Calculated properties

When Ba0.5Sr0.5TiO3 (alloy, Pm-3m) is measured, the optical gap is 3.05 eV (film, spin-coated at 5500 rpm on Si, annealed at 850 C, Tauc plot from reflectance). We ran WC on BST50 (space group Fm-3m) and found that its calculated E_gap is 1.75 eV.
When Mn6AlGe (space group P4/mmm) is calculated with DFT (PBE) (remark: not the ground state), the electronic density of states near the Fermi level (within about 0.2 eV) is 1.204 states/eV per atom, the electron spin polarization in an energy window around EF is 31.90 % and the maximum atom-resolved spin moment is 1.817 μ_B.